Calculated properties

Boltzmann equation in r2SCAN+U gives PbCr2TeO8 (No. 65) (remark: without scattering by spins) a r2SCAN+U Boltzmann-transport phonon thermal conductivity anisotropy factor (highest/lowest direction) at T = 300 K of 1.46, a lowest directional κ_L at 300 K (r2SCAN+U, phonon BTE) of 17.50 W/m-K and a mean phonon thermal conductivity κ_ph at 300 K calculated using r2SCAN with a Hubbard U correction of 21.4 W/m-K.
Boltzmann equation in r2SCAN+U predicts that TiV2O6 (No. 8) (remark: without scattering by spins) has a r2SCAN+U Boltzmann-transport phonon thermal conductivity anisotropy factor (highest/lowest direction) at T = 300 K of 1.77, a lowest directional κ_L at 300 K (r2SCAN+U, phonon BTE) of 6.24 W/m-K and a mean phonon thermal conductivity κ_ph at 300 K calculated using r2SCAN with a Hubbard U correction of 8.89 W/m-K.
Boltzmann equation in r2SCAN+U predicts that Mg2NiO3 (No. 12) (remark: without scattering by spins) has a r2SCAN+U Boltzmann-transport phonon thermal conductivity anisotropy factor (highest/lowest direction) at T = 300 K of 1.20, a lowest directional κ_L at 300 K (r2SCAN+U, phonon BTE) of 22.61 W/m-K and a mean phonon thermal conductivity κ_ph at 300 K calculated using r2SCAN with a Hubbard U correction of 24.24 W/m-K.
Boltzmann equation in r2SCAN+U gives MgFeVMo3O14 (P21) (remark: without scattering by spins) a r2SCAN+U Boltzmann-transport phonon thermal conductivity anisotropy factor (highest/lowest direction) at T = 300 K of 1.48, a lowest directional κ_L at 300 K (r2SCAN+U, phonon BTE) of 0.87 W/m-K, a κ_l,avg (300 K, phonon BTE, r2SCAN+U) of 1.13 W/m-K and an orientationally averaged lattice contribution to the thermal conductivity for a crystallite size of 50 nm at 300 K (DFT+U, r2SCAN functional) of 1.0 W/m-K.
Boltzmann equation in r2SCAN+U predicts that CuGa5O8 (No. 216) (remark: without scattering by electrons) has a r2SCAN+U Boltzmann-transport phonon thermal conductivity anisotropy factor (highest/lowest direction) at T = 300 K of 1.00, a lowest directional κ_L at 300 K (r2SCAN+U, phonon BTE) of 6.15 W/m-K and a mean phonon thermal conductivity κ_ph at 300 K calculated using r2SCAN with a Hubbard U correction of 6.15 W/m-K.
Boltzmann equation in r2SCAN+U predicts that Cu3ZnW4O16 (No. 1) (remark: without scattering by spins) has a r2SCAN+U Boltzmann-transport phonon thermal conductivity anisotropy factor (highest/lowest direction) at T = 300 K of 2.77, a lowest directional κ_L at 300 K (r2SCAN+U, phonon BTE) of 2.12 W/m-K, a κ_l,avg (300 K, phonon BTE, r2SCAN+U) of 3.95 W/m-K and an orientationally averaged lattice contribution to the thermal conductivity for a crystallite size of 50 nm at 300 K (DFT+U, r2SCAN functional) of 2.7 W/m-K.
Boltzmann equation in r2SCAN+U gives NiSeO4 (Cmcm) (remark: without scattering by spins) a r2SCAN+U Boltzmann-transport phonon thermal conductivity anisotropy factor (highest/lowest direction) at T = 300 K of 1.43, a lowest directional κ_L at 300 K (r2SCAN+U, phonon BTE) of 9.27 W/m-K and a mean phonon thermal conductivity κ_ph at 300 K calculated using r2SCAN with a Hubbard U correction of 10.9 W/m-K.
Boltzmann equation in r2SCAN+U predicts that CoFe3(PO4)4 (No. 6) (remark: without scattering by spins) has a r2SCAN+U Boltzmann-transport phonon thermal conductivity anisotropy factor (highest/lowest direction) at T = 300 K of 1.02, a lowest directional κ_L at 300 K (r2SCAN+U, phonon BTE) of 6.77 W/m-K and a mean phonon thermal conductivity κ_ph at 300 K calculated using r2SCAN with a Hubbard U correction of 6.80 W/m-K.
Boltzmann equation in r2SCAN+U predicts that MnV(P2O7)2 (No. 1) (remark: without scattering by spins) has a r2SCAN+U Boltzmann-transport phonon thermal conductivity anisotropy factor (highest/lowest direction) at T = 300 K of 1.90, a lowest directional κ_L at 300 K (r2SCAN+U, phonon BTE) of 2.18 W/m-K and a mean phonon thermal conductivity κ_ph at 300 K calculated using r2SCAN with a Hubbard U correction of 2.97 W/m-K.
Boltzmann equation in r2SCAN+U predicts that ZnNi9O10 (P-1) (remark: without scattering by spins) has a r2SCAN+U Boltzmann-transport phonon thermal conductivity anisotropy factor (highest/lowest direction) at T = 300 K of 1.13, a lowest directional κ_L at 300 K (r2SCAN+U, phonon BTE) of 19.70 W/m-K and a mean phonon thermal conductivity κ_ph at 300 K calculated using r2SCAN with a Hubbard U correction of 21.0 W/m-K.
Boltzmann equation in r2SCAN+U predicts that SrV4O9 (P4/n) (remark: without scattering by spins) has a r2SCAN+U Boltzmann-transport phonon thermal conductivity anisotropy factor (highest/lowest direction) at T = 300 K of 2.52, a lowest directional κ_L at 300 K (r2SCAN+U, phonon BTE) of 3.48 W/m-K and a mean phonon thermal conductivity κ_ph at 300 K calculated using r2SCAN with a Hubbard U correction of 7.00 W/m-K.
Boltzmann equation in r2SCAN+U predicts that Ni15Ti4O24 (No. 164) (remark: without scattering by spins) has a r2SCAN+U Boltzmann-transport phonon thermal conductivity anisotropy factor (highest/lowest direction) at T = 300 K of 1.08, a lowest directional κ_L at 300 K (r2SCAN+U, phonon BTE) of 14.69 W/m-K and a κ_l,avg (300 K, phonon BTE, r2SCAN+U) of 15.43 W/m-K.